First-principles data

We ran transition-state theory on r²SCAN+rVV10 on the reaction O-[C3H9Si]* + Hf(MeCp)2Me(OMe) → O-Hf(MeCp)2(OMe)* + [C3H9Si]Me (Hf(MeCp)2Me(OMe) = methoxo(methyl)bis(methylcyclopentadienyl)hafnium) at a full inhibitor layer of (dimethylamino)trimethylsilane (bound by SiMe3(NMe2) + H* → SiC3H9* + C2H7N; 2.8 per nm²), less one molecule per cell, on amorphous SiO2 with 4.1 OH/nm² (1.45 nm² supercell, gas pressure 10 Pa) (remark: not checked against measurements; an unconfirmed saddle; one patch of a glass that a learned potential made; the slab has a lower form; with estimated vibrations) and found that its log10(ν / s⁻¹) of the reaction out of the adsorbed state at 250 °C is 10.8 and its log10(k/s⁻¹) from the adsorbed state at 250 °C is -11.9.